Simulation summary

Si substituting for In in HfPdAgIn (space group F-43m) (1 in 8) was studied in MS0, where its DOS within ~0.4 eV of EF equals 0.355 states/eV per atom.
Within DFT (r2SCAN), tetragonal Ti10Zn8AlGa (space group I4/mmm) is found to have a DOS within ~0.4 eV of EF of 0.898 states/eV per atom and an energy of mixing ΔE_mix (reference states: Ti5Zn4Al and Ti5Zn4Ga, both in space group P4/mmm) of 17.05 meV per atom.
hexagonal ScPdSn (space group P-62m) was studied in DFT (r2SCAN), where its DOS within ~0.4 eV of EF equals 0.372 states/eV per atom.
As substituting for Se in Zr3Se2Te4 (space group P-3m1) (1 in 8) was studied in rVV10, where its DOS within ~0.4 eV of EF equals 0.290 states/eV per atom.